DFT results

When a (010)-oriented surface of Ag2GeS2Te in Imm2, #44 (11.9 Å thick layer) is calculated with PBEsol, the conduction band minimum below the vacuum level is 4.7 eV.

When a (110)-oriented surface of Cs2ZrCl4Br2 in C2/m, #12 (12.7 Å thick layer) is calculated with HSE06, the conduction band minimum below the vacuum level is 2.3 eV.

When a (010)-oriented surface of Al2AsSb in Pmc2_1, #26 (7.2 Å thick layer) is calculated with r²SCAN+D3(BJ), the conduction band minimum below the vacuum level is 3.9 eV.

When a (100)-oriented surface of Ag2InGaTe4 in I-42m, #121 (6.3 Å thick layer) is calculated with WC, the conduction band minimum below the vacuum level is 3.7 eV.

When a (100)-oriented surface of Li2BaSiTe4 in I-42m, #121 (3.7 Å thick layer) is calculated with SOGGA, the conduction band minimum below the vacuum level is 3.6 eV.

When the (110) surface of GeSi3 in I-42d (7.8 Å film, hydrogen-capped) is calculated with HSEsol+SOC, the conduction band minimum below the vacuum level is 3.3 eV.

We ran HSE12 on a (110)-oriented surface of beta-TaNO in P2_1/c, #14 (7.0 Å thick layer) and found that its conduction band minimum below the vacuum level is 3.0 eV.

When the (10-11) surface of Li2ZrF6 in P-31m (6.3 Å film) is calculated with PBEsol, the conduction band minimum below the vacuum level is 3.0 eV.